Calculated properties

the Ne–Xe pair (neutral atoms, isolated) (lowest electronic state found, spin-unrestricted) was studied in scalar-relativistic MP2 (remark: unlike r2SCAN's), where its net number of unpaired spins (0.2 Å apart) equals 0.00.